DFT results

amorphous indium gallium zinc oxide with an atomic ratio of In:Ga:Zn = 2:1:1, O atom (bonded to 2 In and 2 Ga; 2.38 Å from the defect) at an O vacancy holding one H (charge -1; as H on metal; the missing O was bonded to 1 In, 1 Ga and 1 Zn; nearest metals Zn at 1.5 Å, Ga at 1.8 Å, In at 2.0 Å, Ga at 2.7 Å and Zn at 3.5 Å) by HSE06 on r2SCAN geometries (remark: such values missed their lab check; a learned potential made the glass; the structure isn't a minimum in HSE06; it may ionize in a larger cell; metals trap two of the electrons, and in HSE06 such forms are almost never as stable as charge +1) => ¹⁷O C_Q 1.47 MHz
InGaZnO4 (P2/m), Al on Ga's site next to a vacancy of Ga, with its cations ordered, net spin 0 μB at charge -1 and 1 μB at charge -2, in a metastable form at charge -1 by DFT-HSE06 (remark: one charge is never the lowest (negative U); a lower electronic state was found; such energies were too low in their lab check) => vertical photoluminescence energy for electron capture at charge -1 2.33 eV, vertical photoionization energy for hole emission from charge state -1 0.69 eV